DFT results

ωB97M-V//r2SCAN+rVV10 predicts that the reaction O-[C3H9Si]* + Ru(EtCp)2 → O-Ru(EtCp)* + [C3H9Si]EtCp (Ru(EtCp)2 = bis(ethylcyclopentadienyl)ruthenium) at a full inhibitor layer of (dimethylamino)trimethylsilane (bound by SiMe3(NMe2) + H* → SiC3H9* + C2H7N; 2.8 per nm²), less one molecule per cell, on amorphous SiO2 with 4.1 OH per nm² (1.45 nm² cell) (remark: not checked against measurements; a higher saddle may lie on the way; from a constrained structure, not a true saddle; one patch of a glass that a learned potential made; the slab has a lower form) has an ETS − E(separated reactants) of 3.07 eV and a surface reaction barrier starting from the adsorbed state of 3.95 eV. HISS gives oxygen interstitial (O_i) in amorphous Ga2O3 (site where the 0 charge state forms a peroxide anion, each O coordinated to two Ga, at 1.95 and 2.01 Å for one O and 2.02 and 2.13 Å for the other) (remark: a learned potential made the glass; not checked against measurements, and a related check on crystals missed; a single hole may be bound too weakly; one site in one model) an effective U parameter (correlation energy) of -0.87 eV. r²SCAN gives an O atom (neighbours Ga at 1.95 Å (which has 4 O), In at 2.15 Å (5 O), In at 2.18 Å (5 O), In at 2.25 Å (6 O)) in a-In–Ga–Zn–O with cation ratio In:Ga:Zn = 3:1:1 (no defects, quench #4) (remark: not checked against measurements; a learned potential made the glass) an initial-state O 1s core-level shift (CLS) from the mean O binding energy in the defect-free film of 0.78 eV. harmonic transition-state theory on RPBE//rev-vdW-DF2 predicts that Mo(NH2)(CO)_ads → Mo(CO)_ads + NH2_ads on Mo2N(001) (β phase, Mo/N surface termination) has a log10(k1/s⁻¹), forward step, T = 200 °C of 1.4, a log10(k1/s⁻¹), forward step, T = 300 °C of 3.5, a log10(k1/s⁻¹), forward step, T = 400 °C of 4.9 and a log10 of the reverse rate constant in s⁻¹ at 300 °C, per site at unit coverages of 10.2. harmonic transition-state theory on RPBE//rev-vdW-DF2 predicts that the reaction Ru(C2H5)Cp(CO)2* → Ru(C2H4)Cp(CO)2* + H* on Ru(0001) precovered with 7.5 H per nm² (1.59 nm² cell) (remark: may be too fast, as any rise to the separated fragments isn't counted) has a log10(k1/s⁻¹), forward step, T = 200 °C of 4.3, a log10(k1/s⁻¹), forward step, T = 300 °C of 5.8, a log10(k1/s⁻¹), forward step, T = 400 °C of 6.9 and a log10 of the reactive uptake coefficient at 300 °C, excluding site blocking by the layer of -13.6. r2SCAN+rVV10 predicts that the reaction Hf(NMe2)4 → C8H23HfN4* + H* (by C-H scission; Hf(NMe2)4 = tetrakis(dimethylamido)hafnium) at a full inhibitor layer of bis(dimethylamino)dimethylsilane (bound by SiMe2(NMe2)2 → SiC4H12N* + C2H6N*; 1.3 per nm²) on pristine W(110) (lateral cell area: 1.48 nm²) (remark: not checked against measurements; an unconfirmed saddle; the inhibitors move aside, over an unknown barrier) has an ETS − E(separated reactants) of 0.78 eV, a surface reaction barrier starting from the adsorbed state of 1.56 eV and an increase in TS energy caused by the inhibitor, relative to the uninhibited surface, each at its best site of 4.40 eV. RPBE on rescaled rev-vdW-DF2 geometries gives an adsorbed N atom on the Ir(111) surface (N at 1.7 at./nm², strongest binding site) (remark: the same calculation in rev-vdW-DF2 missed its lab check on pure metals) an Ead of N with μ_N = E(NH3) − (3/2) E(H2) (gas-phase molecules, negative if exothermic) of 0.90 eV. r²SCAN predicts that interstitial O in amorphous In-Zn oxide (In:Zn = 2:1) (at a site where it rests at charge 0 as a peroxide ion, with O bonded to Zn at 2.08 Å, In at 2.18 Å, In at 2.44 Å, and O bonded to In at 2.26 Å, In at 2.27 Å, Fermi level at the conduction band minimum, against ½O2) (remark: a learned potential made the glass; not checked against measurements, and a related check on crystals missed; one site in one model) has an E^f (q = 0) of 0.92 eV. ωB97M-V//ωB97X-D3(BJ) predicts that gaseous ClCN (name: cyanogen chloride) has a lowest-energy spin multiplicity of 1. r2SCAN+rVV10 gives a Pca2_1 HfO2 (011) slab in vacuum (8 cation layers) (polar axis: c, in-plane lattice: relaxed, areas: as cut, surfaces: bare, face labels: by as-cut polarization) (remark: not checked against measurements; the film left that phase as it relaxed, and what it became depends on the search) a surface excess energy per unit area relative to the parent crystal, averaged over both sides of 1.422 J/m2, a ΔE_tot w.r.t. the bulk P21/c phase of 456.8 meV per cation and a vacuum level of the positively polarized surface relative to the negatively polarized surface of 0.00 eV. r²SCAN gives a Ga atom (bonded to 5 O at 1.82 to 2.13 Å) in a-In-Ga-O (cation ratio In:Ga = 1:1) (no defects, quench #1) (remark: such values missed their lab check; a learned potential made the glass) a ⁷¹Ga quadrupolar coupling constant C_Q of 17.3 MHz and an EFG asymmetry parameter η of 0.03. HSE06 ΔSCF on r2SCAN geometries predicts that the metal atom (of those within 4 Å) whose 1s level changes most at an O vacancy (charge +2) in amorphous In-Ga-Zn oxide (In:Ga:Zn = 5:1:3) (remark: not checked against measurements; a learned potential made the glass; some sites aren't minima in HSE06; some sites include a lasting rearrangement of the glass) has an In 3d binding energy shift scatter (1σ, 10 sites where the selected atom is In) of 0.32 eV. r2SCAN+rVV10//rev-vdW-DF2 gives the dissociation of adsorbed Zn(C2H5)F into adsorbed Zn(C2H5) and F on Mo(110) (remark: this method puts whole depositions too far uphill) a ΔE of reaction with adsorbates at infinite separation of -0.39 eV. ωB97M-V//ωB97X-D3(BJ) gives the gas-phase dissociative electron attachment e⁻ + nPrCOOH → CH3CH2CH2CO + OH⁻ (parent molecule: butyric acid) (remark: not checked against measurements) a thermodynamic threshold (T = 0 K) of 2.95 eV. ωB97M-V/SMD//B3LYP-D4 with no outer waters predicts that [Ni(C2H8N2)(H2O)4]²⁺ in aqueous solution (octahedral, triplet, ligand bound by 2 amine N; ligand, in any protonation state: ethylenediamine) has a HOMO eigenvalue of -9.760 eV, an ε_LUMO (orbital may be diffuse) of 0.498 eV, an implicit solvation energy of -851.0 kJ/mol and a magnitude of the dipole moment with the center of mass as origin of 2.48 D. rev-vdW-DF2 predicts that scission of surface-bound CH2CNC into surface-bound CH2C and CN on Ni(111) has a d(N–C) at the transition state for the bond being cleaved of 1.84 Å, a transition-state imaginary-mode wavenumber with immobile slab atoms, sign dropped of 412 cm⁻¹, a q_ads(TS), net Bader charge of -0.85 e and a zero-point vibrational energy correction to the forward reaction barrier of -0.05 eV.